Calculated properties

* Pd_4 supported on β-Si3N4 (10-10) with 4.5 NH2 per nm² and 4.5 NH per nm², lowest-energy structure lying parallel to the surface: r2SCAN+rVV10 (remark: the flat form isn't level) shortest Pd-Pd bond length in the cluster 2.49 angstrom, shortest bond length to surface N 2.17 angstrom, Bader charge transfer from the cluster to the support (positive when the cluster loses electrons) -0.28 e, sum of the Hirshfeld spin moments of the cluster atoms 1.9 Bohr magnetons, metal–support adhesion energy of the whole cluster, with the free cluster held in its adsorbed shape (positive if bound) 3.56 eV